Task: estimate the HSE06+D3 result for TiPt$_{2}$S$_{3}$Se$_{3}$ [No. 156] (+0.8% biaxial strain in the (0001) plane).
Answer: volume per atom 21 Å3/atom

Task: estimate the PBEsol result for Ge3Pb4C5 [P3m1].
Answer: volume per atom 17 Å3/atom